Cs2KCrBr6 [Fm-3m], neutral F interstitial, 30-atom cell by r2SCAN -> net spin magnetization integrated over the cell 8 μ_B, largest on-site spin moment 2.951 μ_B